DFT results

formula & symmetry & case & functional & remark & defect formation energy [eV] \\
\hline
Al₆AsSb₅ & Pm, No. 6 & neutral V(Sb) defect (site 4 of 5), 24-atom supercell, referenced to the pure elements & PET-OMat-S (machine-learned potential) & - & 3.14 \\
2H-PbI2 & P-3m1 & neutral Cu interstitial, under -3% of biaxial strain in the (0001) plane, 27-atom cell, Pb-rich & DFT-LDA & doubtful: it includes the strain energy of another functional's geometry & 1.69 \\
Ti5CN4 & C2/m & neutral C-on-N antisite (site 2 of 2), 30-atom cell, from the pure elements & DFT (PBEsol) & - & 1.90 \\
Pb3SSeTe & P3m1 & neutral Se-on-Pb antisite (next to 3 S and 3 Se), 24-atom cell, from the pure elements & DFT (PBEsol) & - & 2.16 \\
AsGa₃N₂ & Cmc2₁, No. 36 & neutral Fᵢ defect, 36-atom supercell, referenced to the pure elements & SevenNet-0+D3(BJ) (machine-learned potential) & - & -2.57 \\
GeSi4 & R3m & neutral Ge vacancy (site 2 of 2), 30-atom cell, Si-rich & DFT-LDA & doubtful: it includes the strain energy of another functional's geometry & 3.98 \\
ordered In₂Te₂.₅S₀.₅ & Cm, No. 8 & neutral V(Te) defect (site 3 of 3), 30-atom supercell, referenced to the pure elements & PET-OMat-S (machine-learned potential) & - & 0.81 \\
ordered Mg₀.₂₅Cd₀.₂₅Zn₀.₅O & P3m1, No. 156 & neutral V(O) defect (next to 3 Mg and 1 Zn), 32-atom supercell, referenced to the pure elements & PBEsol+D3(BJ) & doubtful: it includes the strain energy of another functional's geometry & 5.50 \\
Be3Cu & C2/m & neutral Be vacancy (site 1 of 3), 24-atom cell, Cu-rich & DFT-LDA & - & 0.96 \\
HfO₈Si₂Sn & I4̄m2, No. 119 & neutral V(Sn) defect, 48-atom supercell, referenced to the pure elements & DFT (PBE) & - & 11.68 \\
Ag & - & neutral Cᵢ defect, 27-atom supercell, referenced to the pure elements & WC & doubtful: it includes the strain energy of another functional's geometry & 3.61 \\
WMo3S6Se2 & P3m1 & neutral Mo vacancy (site 3 of 3), 36-atom cell, from the pure elements & PBE+D3(BJ) & - & 5.72 \\
ordered InP₀.₇₅Sb₀.₂₅ & P3m1, No. 156 & neutral Sb(In) defect (site 3 of 4), 32-atom supercell, referenced to the pure elements & DFT (PBE) & - & 1.63 \\
Mg₃O₇Zn₄ & R3m, No. 160 & neutral Mg(Zn) defect (site 4 of 4), 42-atom supercell, referenced to the pure elements & DFT (PBEsol) & doubtful: it includes the strain energy of another functional's geometry & -2.37 \\
ordered MgSn₀.₅Si₀.₅N₂ & Pc, No. 7 & neutral V(N) defect (site 1 of 4), 32-atom supercell, referenced to the pure elements & DFT (r2SCAN) & - & 5.13 \\
ordered Hf₀.₅Ti₀.₅NCl & Pmm2, No. 25 & neutral V(N) defect (site 1 of 2), 24-atom supercell, referenced to the pure elements & PBE+D3(BJ) & - & 2.86 \\